- Sr2MgSn2 in C2/m: r²SCAN maximum ρλ over the transport axes 548 ×10⁻¹⁶ Ω m²
- Y4PtAg3 in P4/mmm: r²SCAN maximum ρλ over the transport axes 14.2 ×10⁻¹⁶ Ω m²